potassium iridium sulfide (KIrS2), (11-20)-oriented film, about 11 Å thick (on the ordered crystal's own axes) by hybrid DFT (HSE06) -> electron affinity (EA) 2.54 eV